## BN, Zr migration by the interstitial mechanism, zinc-blende, charge +2
RPA+ on r²SCAN's orbitals results
remark: this method missed its lab check
E_mig for diffusion in three dimensions: 3.54 eV